MgZn7Se8 (F-43m), Na on Zn's site, an ordered alloy, on the 24g site with 4 Se neighbours at a mean 2.46 Å
functional: DD-RSH-CAM
remark: this charge state isn't settled
nearest-neighbor Na-Se distance (charge state +1): 2.56 Å
off-centre displacement of the Na atom at charge +1: 0.78 Å
nearest-neighbor Na-Se distance (charge state 0): 2.66 Å
off-centre displacement of the Na atom at charge 0: 0.14 Å
nearest-neighbor Na-Se distance (charge state -1): 2.63 Å
off-centre displacement of the Na atom at charge -1: 0.03 Å